Calculations on Hf3Ru2Pd in P4/mmm with HSE yield a near-Fermi-level density of states (DOS, window half-width ≈ 0.2 eV) of 0.506 states/eV per atom. Calculations on Sr2Au3Ga in Pmm2 with r²SCAN yield a near-Fermi-level density of states (DOS, window half-width ≈ 0.2 eV) of 0.514 states/eV per atom, a Hill-averaged shear modulus GH of 19.15 GPa, a VRH Young's modulus of 51.57 GPa, a Poisson's ratio (Voigt–Reuss–Hill average) of 0.346, a polycrystalline P-wave velocity of 2.990 km/s and a transverse wave speed cT in a polycrystalline solid of 1.449 km/s. Calculations on ZrCrN in P4/nmm with SCAN yield a near-Fermi-level density of states (DOS, window half-width ≈ 0.2 eV) of 0.536 states/eV per atom. With optB88-vdW, we obtain for Mo4C3Si in Pmm2 a near-Fermi-level density of states (DOS, window half-width ≈ 0.2 eV) of 0.361 states/eV per atom. Calculations on Mn5Ge in P-3m1 with HSE yield a near-Fermi-level density of states (DOS, window half-width ≈ 0.2 eV) of 0.472 states/eV per atom, an electron spin polarization in an energy window around EF of -58.63 %, a Hill-averaged shear modulus GH of 29.68 GPa, a VRH Young's modulus of 76.16 GPa, an elastic stiffness c11 of 134.4 GPa and an elastic stiffness c12 of 29.29 GPa. Calculations on CaAg2Sn3 in P6/mmm (lattice parameters set to BaAg2Sn3 values) with MS-PBEl yield a near-Fermi-level density of states (DOS, window half-width ≈ 0.2 eV) of 0.396 states/eV per atom. With r²SCAN, we obtain for IrNi2GaB in P4/mmm a near-Fermi-level density of states (DOS, window half-width ≈ 0.2 eV) of 0.504 states/eV per atom. Calculations on CuAl3 in P-3m1 with WC yield a near-Fermi-level density of states (DOS, window half-width ≈ 0.2 eV) of 0.305 states/eV per atom and a mean Fermi velocity ⟨vF⟩ of 10.85 10⁵ m/s.